First-principles data

a-InGaZnO (In:Ga:Zn = 2:1:3), Zn atom (bonded to 4 O at 1.87 to 2.30 Å), defect-free, quenched sample 5 | r2SCAN with semicore states (remark: such values missed their lab check; a learned potential made the glass) | quadrupole coupling C_Q of ⁶⁷Zn 38.4 MHz